PdSbP [P213] by r2SCAN => net magnetic moment 0.0 μB per atom
Ga8Ir4B [I4_1/acd, tetragonal] by r2SCAN => net magnetic moment 0.0 μB per atom
OsSbAs [Pmn2_1, orthorhombic] by r2SCAN+rVV10 => net magnetic moment 0.0 μB per atom
Zn4YKP4 [P-3m1, trigonal] by r2SCAN+rVV10 => net magnetic moment 0.0 μB per atom
ReAgO3 [Pn-3, cubic] by r2SCAN (remark: the magnetic order is undecided) => net magnetic moment 0.1 μB per atom
BeZn2S3 [Cmc2_1, orthorhombic] by r2SCAN+rVV10 => net magnetic moment 0.0 μB per atom
LiB6C [Immm] by r2SCAN => net magnetic moment 0.0 μB per atom
SnLiNaTe2 [Pnma, orthorhombic] by r2SCAN+rVV10 => net magnetic moment 0.0 μB per atom
Y2Te3 [R-3m, rhombohedral] by r2SCAN+rVV10 => net magnetic moment 0.0 μB per atom
GaMn4Se8 [F-43m, cubic] by r2SCAN+rVV10 => net magnetic moment 1.2 μB per atom
Sr3LuB3O9 [Cmc2_1, orthorhombic] by HSE06 => net magnetic moment 0.0 μB per atom
Ti4Ni15Si [P4/m] by r2SCAN => net magnetic moment 0.0 μB per atom
GaPdBa2Si2 [Pmm2, orthorhombic] by optB88-vdW => net magnetic moment 0.0 μB per atom
Pt5Ni6 [P1, triclinic] by r2SCAN => net magnetic moment 0.6 μB per atom
W2V2O11 [C2/m, monoclinic] by r2SCAN+U+rVV10 => net magnetic moment 0.0 μB per atom
Ta2BS2 [R-3m, rhombohedral] by PBEsol => net magnetic moment 0.0 μB per atom